DFT results

When a neutral Ta-on-Mo antisite defect (next to 1 S and 5 Se) in monoclinic TaMo₂S₃Se₃ [Cm] (cell size N_atoms = 27) is calculated with r2SCAN+D3(BJ), the DOS near EF (about ±0.4 eV) is 0.403 states/eV per atom.